CaCuScTe3 (space group P2_1/m, #11) | r2SCAN+rVV10 | calculated smallest direct band-gap energy E_g,dir: 0.40 eV | calculated electronic band gap E_g with SOC included: 0.25 eV
Cu2NiO4 (space group I41/a) | HSE06 | calculated smallest direct band-gap energy E_g,dir: 2.03 eV
BaGdCuTe2Se (space group Cmcm) | r2SCAN+rVV10 | calculated smallest direct band-gap energy E_g,dir: 1.27 eV | calculated electronic band gap E_g with SOC included: 0.66 eV
Tl3Cd2F7 (space group I4/mmm, #139) | HSE06 | calculated smallest direct band-gap energy E_g,dir: 5.00 eV | calculated electronic band gap E_g with SOC included: 4.83 eV | calculated smallest same-k valence-to-conduction gap with SOC: 4.83 eV
BaSb (space group P-6m2, #187) | r2SCAN+rVV10 | calculated smallest direct band-gap energy E_g,dir: 1.10 eV | calculated electronic band gap E_g with SOC included: 0.19 eV
CaZn2F6 (space group P-31m, #162) | HSE06 | calculated smallest direct band-gap energy E_g,dir: 7.54 eV | calculated electronic band gap E_g with SOC included: 7.25 eV
RbMgUCl6 (space group P-31c, #163) | HSE06 | calculated smallest direct band-gap energy E_g,dir: 3.21 eV
Te2I2Br2 (space group P1, #1) | HSE06 | calculated smallest direct band-gap energy E_g,dir: 1.85 eV | calculated electronic band gap E_g with SOC included: 1.55 eV | calculated smallest same-k valence-to-conduction gap with SOC: 1.71 eV
RbPaNb2O8 (space group P-3m1, #164) | HSE06 | calculated smallest direct band-gap energy E_g,dir: 5.39 eV | calculated electronic band gap E_g with SOC included: 5.17 eV | calculated smallest same-k valence-to-conduction gap with SOC: 5.27 eV
Ba5Ag2F12 (space group C2/m, #12) | HSE06 | calculated smallest direct band-gap energy E_g,dir: 4.62 eV | calculated electronic band gap E_g with SOC included: 4.56 eV
NiCo3F8 (space group P1) | HSE06 | calculated smallest direct band-gap energy E_g,dir: 4.90 eV
C4H14GaN (space group Pnma, #62) | HSE06 | calculated smallest direct band-gap energy E_g,dir: 6.73 eV | calculated electronic band gap E_g with SOC included: 6.63 eV
CaLuAgS3 (space group C2/m, #12) | HSE06 | calculated smallest direct band-gap energy E_g,dir: 1.71 eV | calculated electronic band gap E_g with SOC included: 1.65 eV
PbVOBr4 (space group C2, #5) | HSE06 | calculated smallest direct band-gap energy E_g,dir: 2.69 eV | calculated electronic band gap E_g with SOC included: 2.63 eV
HfS2 (space group R-3m) | HSE06 | calculated smallest direct band-gap energy E_g,dir: 2.96 eV | calculated electronic band gap E_g with SOC included: 1.74 eV | calculated smallest same-k valence-to-conduction gap with SOC: 2.86 eV [measured: HfS2 (P-3m1): band gap 2.0 eV (indirect)]
hexagonal perovskite Ba3DyRu2O9 | HSE06 (remark: 4f levels left out) | calculated smallest direct band-gap energy E_g,dir: 1.72 eV
Na2HPO4 (space group P21) | r2SCAN | calculated smallest direct band-gap energy E_g,dir: 5.70 eV
C12H11Cl2MnN5O (space group Cc, #9) | HSE06 | calculated smallest direct band-gap energy E_g,dir: 2.67 eV
C12H12Cl4N2Pd (space group P-1, #2) | r2SCAN+rVV10 | calculated smallest direct band-gap energy E_g,dir: 1.40 eV
La2WN4 (space group Fddd) | HSE06 | calculated smallest direct band-gap energy E_g,dir: 2.62 eV | calculated electronic band gap E_g with SOC included: 2.41 eV | calculated smallest same-k valence-to-conduction gap with SOC: 2.62 eV
RbPuI4 (space group C2/m) | HSE06 | calculated smallest direct band-gap energy E_g,dir: 2.80 eV
LaUO2Cl2 (space group P4mm, #99) | HSE06 | calculated smallest direct band-gap energy E_g,dir: 2.32 eV
NiTiTaO6 (space group P42nm) | r2SCAN+U | calculated smallest direct band-gap energy E_g,dir: 0.76 eV | calculated electronic band gap E_g with SOC included: 0.67 eV
Tl2Mn2VSe4 (space group C2/m) | HSE06 | calculated smallest direct band-gap energy E_g,dir: 2.22 eV | calculated electronic band gap E_g with SOC included: 1.54 eV